{"formula": "a free-standing (11-20) film of 10 cation layers cut from wurtzite (P63mc) ZnO", "case": "with 4 H2O taken up on each face per 29 Å² cell", "xc": "r2SCAN+rVV10", "remark": "not checked against measurements", "surface stress along the 5.20 Å cell edge (tensile positive) [N/m]": -0.12, "surface stress τ transverse to the 5.20 Å unit-cell edge (τ > 0 tensile) [N/m]": 0.19, "surface shear stress magnitude along the 5.20 Å cell vector [N/m]": 0.46}
{"formula": "free-standing ZrO2 slab (parent phase: tetragonal P42/nmc, orientation: (100), cation layers: 16)", "case": "orientation given in the axes of a 3.6 × 3.6 × 5.2 Å cell, both faces clean", "xc": "r2SCAN+rVV10", "remark": "not checked against measurements", "surface stress along the 5.20 Å cell edge (tensile positive) [N/m]": -4.19, "surface stress τ transverse to the 5.20 Å unit-cell edge (τ > 0 tensile) [N/m]": 7.83, "surface shear stress magnitude along the 5.20 Å cell vector [N/m]": 0.04}